Simulation summary

FeYSi2O7 (space group C2) by r²SCAN → largest single-site spin moment (m_max) 4.200 μB
NaTlCrO3 (space group Pna21) by r²SCAN → largest single-site spin moment (m_max) 1.950 μB
AlVO3 (space group R-3) by LAK → largest single-site spin moment (m_max) 1.848 μB
CrLaTeO6 (space group P-31c), uniaxial strain ε = +1.5% along [11-20] by r²SCAN → largest single-site spin moment (m_max) 2.830 μB, E_strained − E_unstrained 1.500 meV/atom, applied uniaxial stress (σ > 0 for tension) 2.532 GPa
VTi2HfO8 (space group P2), -0.8% (010) biaxial strain by WC → largest single-site spin moment (m_max) 0.903 μB
FeNa2CsO3 (space group Pmmn) by PBE+U → largest single-site spin moment (m_max) 4.070 μB
layered perovskite potassium tetrafluoromanganate(II), uniaxial strain ε = +0.75% along [110] by r²SCAN → largest single-site spin moment (m_max) 4.471 μB [experimental value: unstrained K2MnF4 (K2NiF4 type, I4/mmm): ordered moment = 4.54 μB (single crystal, for Mn, 4.2 K, neutron scattering)]
IrCdSr3O6 (space group R-3c), +1.6% (0001) biaxial strain by GGA-PBE → largest single-site spin moment (m_max) 0.550 μB